Crystal & Space group & Functional & Result \\
\hline
hexagonal Sr$_2$ZnHg$_2$Al & P$\bar{6}$m2, No. 187 & PET-MAD-S 1.6 (machine-learned potential) & c$_{44}$ 21.96 GPa; ω$_{max}$(Γ) of the simulation cell 217.7 cm⁻¹; Voigt-Reuss-Hill Poisson ratio ν$_{VRH}$ 0.284; polycrystalline longitudinal elastic wave velocity v$_l$ 3.035 km/s; transverse elastic wave velocity in the polycrystal 1.667 km/s; Debye characteristic temperature from elastic data 184.3 K \\
rhombohedral Al$_2$SnBr$_6$ & R3, No. 146 & PET-OMAD-S+D3(BJ) (machine-learned potential) & c$_{44}$ 1.62 GPa; ω$_{max}$(Γ) of the simulation cell 476.1 cm⁻¹; Voigt-Reuss-Hill Poisson ratio ν$_{VRH}$ 0.360 \\
tetragonal ordered Mg$_{0.5}$Cd$_{0.25}$Hg$_{0.25}$Te & I$\bar{4}$, No. 82 & PET-OMAD-S (machine-learned potential) & c$_{44}$ 14.65 GPa; Voigt-Reuss-Hill Poisson ratio ν$_{VRH}$ 0.382; polycrystalline longitudinal elastic wave velocity v$_l$ 3.071 km/s; transverse elastic wave velocity in the polycrystal 1.344 km/s; Debye characteristic temperature from elastic data 139.7 K \\
rhombohedral Co$_2$Pt$_2$Ni$_3$ & R$\bar{3}$m, No. 166 & SevenNet-0 (machine-learned potential) & c$_{44}$ 33.93 GPa; Voigt-Reuss-Hill Poisson ratio ν$_{VRH}$ 0.390 \\
hexagonal V$_4$C$_2$PS & P$\bar{6}$m2, No. 187 & PET-OMAD-S (machine-learned potential) & c$_{44}$ 176.9 GPa; Voigt-Reuss-Hill Poisson ratio ν$_{VRH}$ 0.232; polycrystalline longitudinal elastic wave velocity v$_l$ 8.441 km/s; transverse elastic wave velocity in the polycrystal 4.989 km/s; Debye characteristic temperature from elastic data 744.0 K \\
rhombohedral Y$_2$SnC & R$\bar{3}$m, No. 166 & PET-OMat-S (machine-learned potential) & c$_{44}$ 38.08 GPa; Voigt-Reuss-Hill Poisson ratio ν$_{VRH}$ 0.244; polycrystalline longitudinal elastic wave velocity v$_l$ 4.846 km/s; transverse elastic wave velocity in the polycrystal 2.819 km/s; Debye characteristic temperature from elastic data 329.4 K \\
LN-type ZnTiO$_3$ & - & PBEsol & c$_{44}$ 67.56 GPa; Voigt-Reuss-Hill Poisson ratio ν$_{VRH}$ 0.329; polycrystalline longitudinal elastic wave velocity v$_l$ 7.508 km/s; transverse elastic wave velocity in the polycrystal 3.794 km/s; Debye characteristic temperature from elastic data 583.7 K \\
rhombohedral NaAlSnPbO$_6$ & R3, No. 146 & PBEsol & c$_{44}$ 67.82 GPa; ω$_{max}$(Γ) of the simulation cell 657.4 cm⁻¹; mixing energy relative to NaAlPb$_2$O$_6$ and NaAlSn$_2$O$_6$ in the R3 structure -7.260 meV/atom; Voigt-Reuss-Hill Poisson ratio ν$_{VRH}$ 0.271; polycrystalline longitudinal elastic wave velocity v$_l$ 5.811 km/s; transverse elastic wave velocity in the polycrystal 3.257 km/s \\